{"formula": "K2PtAs2", "sg": "Cmcm", "xc": "HSE06", "calculated minimum vertical gap between the valence and conduction bands [eV]": 0.86}
{"formula": "orthorhombic Pd2PbSn3", "sg": "Fmm2, No. 42", "xc": "PBEsol", "D_calc [g/cm3]": 10.13, "density of states at the Fermi level [per eV per atom]": 0.46}
{"formula": "CuFe2InTe4", "sg": "I-42m", "xc": "r2SCAN", "average volume per atom [Å³ per atom]": 29.1}
{"formula": "orthorhombic LaZn4", "sg": "Cmcm, No. 63", "xc": "PBE", "D_calc [g/cm3]": 6.69, "energy relative to competing phases [meV/atom]": -9, "cohesive energy [eV per atom]": 2.07, "density of states at the Fermi level [per eV per atom]": 0.63}
{"formula": "FeCoSb4", "sg": "C2/m", "xc": "PBE", "net magnetic moment μ [μ_B/atom]": 0.00}
{"formula": "LaLuF6", "sg": "P21/m", "case": "no spin", "xc": "r2SCAN", "calculated minimum vertical gap between the valence and conduction bands [eV]": 7.09}
{"formula": "Ba2La2MnW2O12", "sg": "R-3m", "xc": "r²SCAN+U", "D_calc [g/cm3]": 7.49, "energy relative to competing phases [meV/atom]": 41}
{"formula": "tetragonal Ti3Nb2C", "sg": "I4/mmm, No. 139", "xc": "r2SCAN", "ΔEf [eV per atom]": -0.28}
{"formula": "triclinic LiTbO2", "sg": "P1, No. 1", "xc": "r2SCAN", "remark": "4f moments left out", "net magnetic moment μ [μ_B/atom]": 0.00}
{"formula": "trigonal CaMgZnBi2", "sg": "P3m1, No. 156", "xc": "r²SCAN with spin-orbit coupling", "electronic band gap Eg at the r²SCAN+SOC level [eV]": 0.00}
{"formula": "tetragonal Co3Pt", "sg": "I4/mmm, No. 139", "xc": "r2SCAN", "net magnetic moment μ [μ_B/atom]": 1.56}
{"formula": "trigonal Ta2H", "sg": "P-3m1, No. 164", "xc": "r2SCAN", "ΔEf [eV per atom]": 0.07, "experimental value": "Ta2H (phase not stated): formation enthalpy = -32.6 kJ/mol (single crystal, 298 K)"}
{"formula": "Ca4NiPt4Ag", "sg": "Pmmm", "xc": "r2SCAN", "ΔEf [eV per atom]": -0.78}
{"formula": "L12 Ni3Ge", "xc": "r2SCAN", "shear modulus [GPa]": 99, "Young's modulus E [GPa]": 256}
{"formula": "tetragonal BaCa3As2O", "sg": "I4mm, No. 107", "xc": "r²SCAN+rVV10", "average volume per atom [Å³ per atom]": 24.7}
{"formula": "monoclinic Ba2TiO4", "xc": "r2SCAN", "calculated band gap Eg [eV]": 4.80}